Simulation summary

With r2SCAN meta-GGA, we obtain for Zn substituting for Hg (ZnHg) (next to 2 Se and 2 Te) in triclinic ordered Cd0.6Hg0.4Se0.8Te0.2 (No. 1) (1/6 substitution) a ΔE_sub of -1.0 eV.
With r2SCAN meta-GGA, we obtain for Cd substituting for Al (CdAl) (next to 6 Ni) in trigonal ZrNiCuAl (No. 164) (1/8 substitution) a ΔE_sub of 1.7 eV.
Calculations on Sb substituting for Se (SbSe) in a sheet of Mg2SeI2 (1/7 substitution) with r2SCAN meta-GGA yield a ΔE_sub of 3.2 eV.
With DFT (PBEsol), we obtain for Ag substituting for Ir (AgIr) in tetragonal IrIn6 (No. 123) (1/4 substitution) (remark: doubtful) a ΔE_sub of 0.4 eV.
Calculations on S substituting for As (SAs) (site 3 of 3) in triclinic ordered GaP0.625As0.375 (No. 1) (1/6 substitution) with HSE06 hybrid DFT (remark: doubtful: it includes the strain energy of another functional's geometry) yield a ΔE_sub of 0.9 eV.
Calculations on Cd substituting for Ga (next to 1 Ga, 5 Hf and 3 Zn) in Hf3ZnGa3 (C2/m) (1 in 18) with r2SCAN meta-GGA yield a ΔE_sub of 1.3 eV.
Calculations on Cl substituting for F (ClF) (next to 1 Co) in trigonal BiCo2F9 (No. 150) (1/27 substitution) with optPBE-vdW (remark: not the ground state; doubtful: it includes the strain energy of another functional's geometry) yield a ΔE_sub of 2.1 eV.
With r2SCAN meta-GGA, we obtain for Pd substituting for Al in TaCo2Al (Fm-3m) (1 in 8) a ΔE_sub of 2.0 eV.
With HSE06 hybrid DFT, we obtain for Au substituting for Ni (AuNi) in monoclinic Ca3PtPd2Ni6 (No. 12) (1/18 substitution) (remark: doubtful: it includes the strain energy of another functional's geometry) a ΔE_sub of -0.7 eV.
Calculations on S substituting for Se (SSe) (site 3 of 3) in trigonal ZrMoSe3Te (No. 156) (1/12 substitution) with DFT-LDA (remark: doubtful: it includes the strain energy of another functional's geometry) yield a ΔE_sub of -0.6 eV.
Calculations on Se substituting for As (SeAs) (site 2 of 3) in trigonal ordered AlP0.25As0.75 (No. 156) (1/12 substitution) with SevenNet-0 (machine-learned potential) yield a ΔE_sub of -0.4 eV.
With rVV10, we obtain for As substituting for Te (AsTe) (site 5 of 5) in trigonal Hf3STe5 (No. 156) (1/20 substitution) a ΔE_sub of 0.9 eV.